Simulation summary

According to GGA-PBE, zinc-blende ZnSe (F-43m) (-0.5% biaxial strain in the (001) plane) (remark: doubtful) has a static dielectric constant κ of 10.8. When unstrained ZnSe (sphalerite, F-43m) is measured, the static permittivity is 9.12 (single crystal, free (constant stress)).